First-principles data

We ran GAM on Ga3In2As2Sb3 in R3m (+1.6% (0001) biaxial strain) and found that its theoretical band gap Eg is 0.0 eV.